rhombohedral Pb5Se6 (space group R-3m) was studied in r²SCAN+rVV10, where its density equals 8.026 g/cm³, its mean distance to the nearest neighbour equals 2.966 Å, its lattice constant a equals 4.298 Å, its lattice constant c equals 58.59 Å and its mean distance from the Pb site to its 6 nearest neighbours equals 3.033 Å.

In the lab, unstrained IrAl (Pm-3m) shows a density of 13.709 g/cm³ (X-ray). Within r²SCAN, CsCl-type IrAl (uniaxial strain ∥ [110]: +3%) is found to have a density of 13.36 g/cm³, a mean distance to the nearest neighbour of 2.575 Å, a shortest distance from Ir to its first shell of neighbours of 2.575 Å, a longest distance from Ir to its first shell of neighbours of 2.638 Å and a mean transverse strain of -0.735 %.

tetragonal Ir4Co5Ni (space group P4/mmm) was studied in r²SCAN, where its density equals 14.77 g/cm³, its mean distance to the nearest neighbour equals 2.577 Å, its lattice constant a equals 2.658 Å, its lattice constant c equals 17.85 Å and its mean distance from the Co site to its 12 nearest neighbours equals 2.615 Å.

Within r²SCAN, tetragonal Ti5Cu4Al (space group P4/mmm) is found to have a density of 5.970 g/cm³, a mean distance to the nearest neighbour of 2.690 Å, a lattice constant a of 2.802 Å, a lattice constant c of 18.43 Å and a mean distance from the Cu site to its 8 nearest neighbours of 2.679 Å.

Within r²SCAN, tetragonal Ir3CuAl4 (space group I4/mmm) (I4/mmm configuration, 42% heteroatomic pairs) is found to have a density of 11.65 g/cm³, a mean distance to the nearest neighbour of 2.575 Å, a lattice constant a of 4.215 Å and a lattice constant c of 24.02 Å.

tetragonal Y2Co4Si3P (space group P4mm) (antiferromagnetic order between adjacent (101) planes) was studied in PBEsol, where its density equals 6.299 g/cm³ and its mean distance to the nearest neighbour equals 2.379 Å.

Within r²SCAN, cubic Sr6AlInO2 (space group Fm-3m) (-0.75% (001) biaxial strain) is found to have a density of 4.175 g/cm³, a mean distance to the nearest neighbour of 2.798 Å, a shortest distance from O to its first shell of neighbours of 2.575 Å, a longest distance from O to its first shell of neighbours of 2.622 Å and a strain normal to the (001) plane of 1.041 %.

Within HSE06, rhombohedral PbMgSSe (space group R-3m) (R3m configuration, 12% heteroatomic pairs) is found to have a density of 6.120 g/cm³, a mean distance to the nearest neighbour of 2.824 Å, a lattice constant a of 4.001 Å and a lattice constant c of 80.45 Å.

Within r²SCAN, Sc4RhNi2Ga (space group R-3m) is found to have a density of 5.817 g/cm³, a mean distance to the nearest neighbour of 2.757 Å, a lattice constant a of 4.553 Å, a lattice constant c of 22.41 Å and a mean distance from the Ni site to its 14 nearest neighbours of 2.978 Å.

Within HSE06+D3, C10H6Te2 (space group P-1) is found to have a density of 2.669 g/cm³, a mean distance to the nearest neighbour of 1.260 Å, a lattice constant a of 5.815 Å, a lattice constant b of 8.136 Å, a lattice constant c of 10.38 Å and a mean distance from the Te site to its 2 nearest neighbours of 2.073 Å.

Within r²SCAN, rhombohedral Mg5SSeTe3 (space group R3m) is found to have a density of 3.436 g/cm³, a mean distance to the nearest neighbour of 2.622 Å, a lattice constant a of 4.373 Å, a lattice constant c of 53.88 Å and a mean distance from the Mg site to its 4 nearest neighbours of 2.688 Å.

As measured, URuGa5 (P4/mmm) has c = 6.8 Å (HoGa5Co type). tetragonal URuGa5 (space group P4/mmm) was studied in PBEsol (remark: not the ground state), where its density equals 9.325 g/cm³, its mean distance to the nearest neighbour equals 2.639 Å, its lattice constant a equals 4.286 Å, its lattice constant c equals 6.668 Å and its mean distance from the Ru site to its 8 nearest neighbours equals 2.520 Å.

trigonal RbCrTe2O8 (space group P-3) was studied in r²SCAN, where its density equals 4.280 g/cm³, its mean distance to the nearest neighbour equals 1.941 Å, its lattice constant a equals 5.156 Å, its lattice constant c equals 8.772 Å and its mean distance from the Te site to its 4 nearest neighbours equals 1.828 Å.

Within r²SCAN, rhombohedral Rh3Cu2 (space group R-3m) is found to have a density of 11.10 g/cm³, a mean distance to the nearest neighbour of 2.583 Å, a lattice constant a of 2.664 Å and a mean distance from the Cu site to its 12 nearest neighbours of 2.613 Å.

Within r²SCAN, orthorhombic Y3Ir (space group Cmcm) is found to have a density of 7.006 g/cm³, a mean distance to the nearest neighbour of 2.872 Å, a lattice constant a of 3.899 Å, a lattice constant b of 12.22 Å, a lattice constant c of 9.128 Å and a mean distance from the Ir site to its 6 nearest neighbours of 2.884 Å.

Within HSE06, hexagonal BaPdO3 (space group P6_3mc) is found to have a density of 6.405 g/cm³, a mean distance to the nearest neighbour of 2.138 Å, a lattice constant a of 5.736 Å, a lattice constant c of 5.309 Å and a mean distance from the Ba site to its 3 nearest neighbours of 2.745 Å.